Computed values

[SCAN] MoIr3Al2 (space group #123) (remark: doubtful: it includes the strain energy of another functional's geometry): E_form = -0.90 eV/atom
[rev-vdW-DF2] AgC4P3 (space group #46): E_form = 0.91 eV/atom
[DFT-r2SCAN] anti-CdI2-type dititanium oxide (space group #164): E_form = -2.01 eV/atom
[DFT-r2SCAN] FeCo2Pt5 (space group #65): E_form = -0.20 eV/atom
[DFT (LDA)] ZrSn2S4Se2 (space group #12) (remark: doubtful: it includes the strain energy of another functional's geometry): E_form = -0.80 eV/atom
[DFT-PBEsol] KSrSb (space group P4/nmm): E_form = -0.74 eV/atom
[BLYP] Ni3AlS4 (space group #121) (remark: doubtful: it includes the strain energy of another functional's geometry): E_form = -0.62 eV/atom
[PET-MAD-S 1.6 (machine-learned potential)] Au5AsS4 (space group #2): E_form = 0.02 eV/atom
[SevenNet-l3i5 (machine-learned potential)] CdGa2 (space group #139): E_form = 0.05 eV/atom
[DFT-PBEsol] ZnAg2SnS4 (space group #23): E_form = -0.34 eV/atom
[MS-PBEl] IrNiCu3Al5 (space group #8) (remark: doubtful: it includes the strain energy of another functional's geometry): E_form = -0.46 eV/atom
[DFT-HSE06] PtCu6Pb (space group #187) (remark: doubtful: it includes the strain energy of another functional's geometry): E_form = -0.01 eV/atom
[DFT-r2SCAN] CdCuO2 (space group #122): E_form = -0.82 eV/atom
[RPA@r2SCAN] Al4As3N (space group Pm-3m): E_form = -0.06 eV/atom
[DFT-r2SCAN] ZnCdTe2 (space group #160): E_form = -0.54 eV/atom
[optB86b-vdW] Sn4Se5S3 (space group Pm) (remark: doubtful: it includes the strain energy of another functional's geometry): E_form = -0.41 eV/atom